Calculated properties

| Compound | Space group | Method | Bulk modulus [GPa] |
|---|---|---|---|
| tetragonal Na$_{2}$AgPS$_{4}$ | I$\bar{4}$, No. 82 | PET-MAD-S 1.6 (machine-learned potential) | 34 |
| cubic CaSc$_{2}$O$_{4}$ | Fd$\bar{3}$m, No. 227 | CAM-B3LYP | 148 |
| CoMn | Pnma | MACE-MPA-0 (machine-learned potential) | 133 |
| orthorhombic Mg$_{2}$NiO$_{3}$ | Immm, No. 71 | SevenNet-0 (machine-learned potential) | 156 |